Computed values

| Crystal | Space group | Theory | Result |
|---|---|---|---|
| WAg2Ni | Pmmm | HSEsol+SOC | cell volume per atom 15 A^3/atom |
| LiMgTeI | R3m | PBEsol+D3(BJ) | hole conductivity effective mass (directional harmonic mean) 0.475 mₑ |